| crystal | symmetry | case | functional | result |
|---|---|---|---|---|
| 2H-NiAgO2 | P63/mmc, No. 194 | Cd_{Ag} defect, 1 in 8 | PBEsol | density of states within about 0.4 eV of the Fermi level 0.532 states/eV per atom; spin polarisation near the Fermi level 49.30 %; net spin moment of the cell 6.521 μB; largest spin moment on one atom 0.672 μB |
| HfTiNi4 intermetallic | F-43m, No. 216 | - | LDA | density of states within about 0.4 eV of the Fermi level 1.111 states/eV per atom |
| WPt9Cu2 | P4/mmm | Ni substituting for Cu, 1 in 8 | PBEsol | density of states within about 0.4 eV of the Fermi level 0.962 states/eV per atom; spin polarisation near the Fermi level -3.80 % |
| V2W intermetallic | I4/mmm, No. 139 | neutral v_{V} defect, 27-atom cell | PBEsol | density of states within about 0.4 eV of the Fermi level 1.215 states/eV per atom |